First-principles data

r2SCAN run on TaB2 in P6/mmm, point defect v_{B}^{0}, removed B referred to the pure element (remark: not checked against measurements; the real crystal is probably full of vacancies, unlike this ideal one) finished: defect formation energy = -0.62 eV